First-principles data

A Mn interstitial defect in B20 RuSi was studied in r2SCAN (remark: this charge state isn't settled), where its distance from the Mn atom to its nearest neighbour, Si (charge +2) equals 2.13 Å, its distance from the Mn atom to its nearest neighbour, Si (charge +1) equals 2.08 Å and its distance from the Mn atom to its nearest neighbour, Si (charge 0) equals 2.11 Å.